compound; functional; remark; nearest-neighbour distance to W at the saddle point for the most facile hop [Å]; height above the topmost atom of the clean surface at the saddle point of the lowest-barrier hop [Å]; Bader charge at the transition state for the most favourable hop [e]; magnitude of the adatom's Hirshfeld magnetic moment (spin only) at the easiest hop's transition state [Bohr magnetons]
single adatom of Ru on W(110) with one quarter of its top-layer sites taken by In; r2SCAN+rVV10; the added element's arrangement is assumed; 2.21; 1.33; -0.38; 0.84